Simulation summary

Task: estimate the PET-OMat-S (machine-learned potential) result for carborundum in P-6m2.
Answer: energy relative to the R3m structure 1318 meV/atom